According to r2SCAN+U, tetragonal spinel Cu2GeO4 has a formation enthalpy of -1.27 eV atom⁻¹.
At the r²SCAN level, NiSr2Ge3 [Fmmm, no. 69] shows a K0 of 61 GPa.
According to r²SCAN, a ScYSrTe4(111) slab [P2/m, no. 10] has a surface formation energy of 0.32 J m-2.
At the r²SCAN level, a Hf7RhBaO16(001) slab [P1, no. 1] (remark: may be polar) shows a surface formation energy of 1.31 J m-2.
According to r²SCAN, an InCuGeS4(100) slab [I-4, no. 82] (remark: may be polar) has a surface formation energy of 0.75 J m-2.
At the r²SCAN level, an AlKTe2(110) slab [I4/mcm, no. 140] shows an ionization energy of 3.44 eV.
According to r2SCAN0, InCa8Sr23O32 [P4/mmm, no. 123] has a V/N of 16.1 Å^3/atom.
According to the study of a defect (r2SCAN, against HSE06's band edges), an interstitial Te atom in Sn2Be2AsP3 [C2, no. 5] has a mid-gap defect formation energy in the most favourable chemical-potential limit of 4.82 eV and an energy to form the interstitial from its elemental reservoir at a mid-gap Fermi level of 4.30 eV.
At the r²SCAN level, ordered HoGe0.25Si0.75 [Pmm2, no. 25] shows a mass per unit volume of 7.92 g cm⁻³, a formation energy with respect to competing phases of 6 meV per atom and a density of states at the Fermi energy of 0.44 per eV per atom.
According to HSEsol, Cu2BaGeS4 [P3_121, no. 152] has a total magnetic moment per atom of 0.00 Bohr magnetons per atom.
At the r2SCAN (on a learned potential's structures, which DFT didn't relax again where its forces were small, with any size correction from that potential's own relaxations) level, V3AgO8 [P2_1/m, no. 11] (remark: here with no correction for the supercell's size) shows a migration energy Em of Cu_i along the easiest route of 0.094 eV.
At the HSE06 level, LiScSiO4 [Pnma] shows a theoretical minimum direct energy gap of 6.65 eV.